First-principles data

BaPd6Si4 (P-6m2), As substituting for Si (8-fold site), 1 in 12 by GGA-PBEsol → electronic density of states near the Fermi level (within about 0.4 eV) 0.435 states/eV per atom
Sr$_2$Ca$_2$Au (C2/m), neutral $\mathrm{V_{Au}}$ center, periodic cell with 30 atoms by r2SCAN meta-GGA → electronic density of states near the Fermi level (within about 0.4 eV) 1.031 states/eV per atom
SrYCuSe$_3$ (Cmcm), $\mathrm{Zn_{Cu}}$ center, 1 of 6 replaced by r2SCAN meta-GGA → a-axis length 4.080 Å, lattice parameter b 13.60 Å, lattice parameter c 10.66 Å, average bond length at the dopant site (4 nearest neighbors) 2.454 Å, relative change in mean atomic volume 0.540 %
(11$\bar{2}$0) Na$_2$TaVSe$_4$ surface (P$\bar{6}$m2), 8.6 Å thick by r2SCAN+D3(BJ)-ATM → theoretical electronic band gap 0.00 eV